According to harmonic transition-state theory on optB88-vdW//rev-vdW-DF2, the surface reaction Hacac(ads) → acac(ads) + H(ads) on Mo(110) (Hacac: acetylacetone (enol), acac: acetylacetonate) (remark: the same calculation in rev-vdW-DF2 missed its lab check on barriers) has a 200 °C forward rate constant, log10(k/s⁻¹) of 8.8, a 300 °C forward rate constant, log10(k/s⁻¹) of 9.7, a 400 °C forward rate constant, log10(k/s⁻¹) of 10.3, a log10(k$_{rev}$/s⁻¹) at 300 °C, per site at unit coverages of -3.5 and a reactive sticking coefficient at 300 °C (log10) of 0.0.

According to RPBE, L12 ScRh$_3$ (remark: not checked against measurements) has an areal ballistic conductance for transport normal to the (001) plane of 1.01 ×10¹⁵ S/m², an areal ballistic conductance for transport normal to the (110) plane of 0.970 ×10¹⁵ S/m², an areal ballistic conductance for transport normal to the (111) plane of 0.971 ×10¹⁵ S/m² and a ballistic conductance per area, mean over all planes of 0.986 ×10¹⁵ S/m².

According to r2SCAN-D4//ωB97X-D3(BJ), the gas-phase dissociative electron attachment e⁻ + CrMe → Cr + CH3⁻ (remark: not checked against measurements) has a thermodynamic threshold energy at 0 K of 1.95 eV.

According to detailed balance with unit sticking on r2SCAN+rVV10//rev-vdW-DF2, CO adsorbed on Si/Ti-terminated C54-TiSi2(131) (axes a < b < c) (remark: the same calculation in rev-vdW-DF2 missed its lab check on binding energies) has a log10(k$_d$/s⁻¹) for desorption at 200 °C of -3.4, a log10(k$_d$/s⁻¹) for desorption at 300 °C of 0.0 and a log10(k$_d$/s⁻¹) for desorption at 400 °C of 2.5.